PBEsol on rescaled r2SCAN geometries run on TaAs (I4_1md), free-standing (112) nanofilm (thickness 0.67 nm), 6 atomic layers, unlike faces with the top one Ta-terminated (remark: not checked against measurements) finished: formation energy per atom relative to the parent bulk crystal at 0 K = 0.685 eV/atom, excess energy per unit nominal surface area at 0 K = 2.16 J/m²
PBEsol on rescaled r2SCAN geometries run on RuAl (Pm-3m), freestanding nanowire (growth direction [111], diameter 0.96 nm), 28 atoms per repeat, as Al14Ru14 (remark: not checked against measurements) finished: formation energy per atom relative to the parent bulk crystal at 0 K = 0.965 eV/atom, excess energy per unit nominal surface area at 0 K = 2.80 J/m²
PBEsol on rescaled r2SCAN geometries run on RhSi (P213), free-standing 1.07 nm diameter [110] nanowire, 46 atoms per repeat, as Rh23Si23 (remark: not checked against measurements) finished: formation energy per atom relative to the parent bulk crystal at 0 K = 0.637 eV/atom, excess energy per unit nominal surface area at 0 K = 2.13 J/m²
RPBE on rescaled r2SCAN geometries run on Rh (Fm-3m), free-standing (100) nanofilm (thickness 1.14 nm), 6 atomic layers (remark: not checked against measurements) finished: formation energy per atom relative to the parent bulk crystal at 0 K = 0.324 eV/atom, excess energy per unit nominal surface area at 0 K = 2.10 J/m²
PBEsol on rescaled r2SCAN geometries run on Ir (Fm-3m), freestanding nanowire (growth direction [110], diameter 0.82 nm), 10 atoms per repeat (remark: not checked against measurements) finished: formation energy per atom relative to the parent bulk crystal at 0 K = 1.467 eV/atom, excess energy per unit nominal surface area at 0 K = 3.39 J/m²
RPBE on rescaled r2SCAN geometries run on PtAl (P2_13), free-standing (100) nanofilm (thickness 1.71 nm), 14 atomic layers, both faces Al/Pt-terminated and cut 0.92 Å above the next Al/Pt layer (remark: not checked against measurements) finished: formation energy per atom relative to the parent bulk crystal at 0 K = 0.134 eV/atom, excess energy per unit nominal surface area at 0 K = 1.23 J/m²
RPBE on rescaled r2SCAN geometries run on RhAl (Pm-3m), free-standing 0.58 nm diameter [100] nanowire, 6 atoms per repeat, as Al3Rh3 (remark: not checked against measurements) finished: formation energy per atom relative to the parent bulk crystal at 0 K = 1.202 eV/atom, excess energy per unit nominal surface area at 0 K = 2.07 J/m²
PBEsol on rescaled r2SCAN geometries run on Au (Fm-3m), free-standing 0.87 nm diameter [100] nanowire, 14 atoms per repeat (remark: not checked against measurements; partly reconstructed from the ideal cut) finished: formation energy per atom relative to the parent bulk crystal at 0 K = 0.672 eV/atom, excess energy per unit nominal surface area at 0 K = 1.36 J/m²
RPBE on rescaled r2SCAN geometries run on TiN (Fm-3m), freestanding nanowire (growth direction [111], diameter 0.79 nm), 38 atoms per repeat, as Ti19N19 (remark: not checked against measurements) finished: formation energy per atom relative to the parent bulk crystal at 0 K = 0.772 eV/atom, excess energy per unit nominal surface area at 0 K = 2.53 J/m²
DFT-r2SCAN run on Mo (Im-3m), free-standing 1.18 nm diameter [111] nanowire, 19 atoms per repeat (remark: not checked against measurements) finished: formation energy per atom relative to the parent bulk crystal at 0 K = 1.069 eV/atom, excess energy per unit nominal surface area at 0 K = 3.22 J/m²
PBEsol on rescaled r2SCAN geometries run on Al (Fm-3m), freestanding nanowire (growth direction [110], diameter 0.66 nm), 6 atoms per repeat (remark: not checked against measurements) finished: formation energy per atom relative to the parent bulk crystal at 0 K = 0.724 eV/atom, excess energy per unit nominal surface area at 0 K = 1.18 J/m²
RPBE on rescaled r2SCAN geometries run on TiSi (Pnma), freestanding nanowire (growth direction [010], diameter 0.45 nm), 4 atoms per repeat, as Ti2Si2 (remark: not checked against measurements) finished: formation energy per atom relative to the parent bulk crystal at 0 K = 1.754 eV/atom, excess energy per unit nominal surface area at 0 K = 2.12 J/m²
PBEsol on rescaled r2SCAN geometries run on PtSi (Pnma), free-standing (010) nanofilm (thickness 0.54 nm), 3 atomic layers (remark: not checked against measurements) finished: formation energy per atom relative to the parent bulk crystal at 0 K = 0.583 eV/atom, excess energy per unit nominal surface area at 0 K = 1.69 J/m²
PBEsol on rescaled r2SCAN geometries run on Al3Sc (Pm-3m), free-standing 2.36 nm thick (111) film, 10 atomic layers (remark: not checked against measurements) finished: formation energy per atom relative to the parent bulk crystal at 0 K = 0.125 eV/atom, excess energy per unit nominal surface area at 0 K = 1.39 J/m²
DFT-r2SCAN run on RuSi (Pm-3m), free-standing 0.41 nm thick (110) film, 2 atomic layers (remark: not checked against measurements) finished: formation energy per atom relative to the parent bulk crystal at 0 K = 0.712 eV/atom, excess energy per unit nominal surface area at 0 K = 1.90 J/m²
RPBE on rescaled PBEsol geometries run on CoAl (Pm-3m), freestanding nanowire (growth direction [110], diameter 1.31 nm), 48 atoms per repeat, as Al24Co24 (remark: not checked against measurements) finished: formation energy per atom relative to the parent bulk crystal at 0 K = 0.526 eV/atom, excess energy per unit nominal surface area at 0 K = 2.37 J/m²